Q: What does PBEsol give for the (110) surface of InGaSb2 in I-42d (8.9 Å film)?
A: The surface formation energy is 0.49 J/m².

Q: What does LDA give for the (10-10) surface plane of Zr-Ti compound ZrTi5 in P-62m, no. 189 (t_film = 13.3 Å) (remark: doubtful: it includes the strain energy of another functional's geometry)?
A: The surface formation energy is 2.25 J/m².

Q: What does r2SCAN-L give for the (101) surface of AgF2 in I4/mcm (11.1 Å film) (remark: doubtful: it includes the strain energy of another functional's geometry)?
A: The surface formation energy is 0.46 J/m².

Q: What does HSE06 give for the (010) surface of RbNa4I5 in C2/m (6.9 Å film)?
A: The surface formation energy is 0.19 J/m².

Q: What does PET-OMat-S (machine-learned potential) give for the (100) surface plane of Mn-Pt-Cu compound MnPt2Cu6 in C2/m, no. 12 (t_film = 5.3 Å) (remark: not the ground state)?
A: The surface formation energy is 1.69 J/m².

Q: What does vdW-DF-C09 give for a (010)-oriented Cs2NiPo2 surface in Immm, no. 71 (t_film = 4.2 Å) (remark: doubtful: it includes the strain energy of another functional's geometry)?
A: The surface formation energy is 0.50 J/m².

Task: estimate the SCAN+rVV10 result for the (001) surface plane of Ca-Ag-In compound Ca2Ag3In2 in C2/m, no. 12 (t_film = 19.6 Å) (remark: doubtful: it includes the strain energy of another functional's geometry).
Answer: surface formation energy 1.04 J/m²

Q: What does vdW-DF-cx give for the (101) surface plane of Ta-Ir compound TaIr2 in I41/amd, no. 141 (t_film = 7.7 Å) (remark: doubtful: it includes the strain energy of another functional's geometry)?
A: The surface formation energy is 3.82 J/m².

Task: estimate the r2SCAN result for the (100) surface plane of LaNi2SnP (lanthanum nickel tin phosphide) in P4/nmm, no. 129 (t_film = 8.5 Å).
Answer: surface formation energy 1.10 J/m²

Q: What does r2SCAN give for the (110) surface of Sr2MgAg in P4/mmm (5.5 Å film)?
A: The surface formation energy is 0.46 J/m².

Q: What does PBEsol give for the (10-10) surface plane of Ba2NiF6 (barium nickel fluoride) in P-3m1, no. 164 (t_film = 9.9 Å)?
A: The surface formation energy is 0.62 J/m².

Task: estimate the r2SCAN+rVV10 result for the (101) surface of Sc5Ru4Ga in P4/mmm (9.4 Å film).
Answer: surface formation energy 2.42 J/m²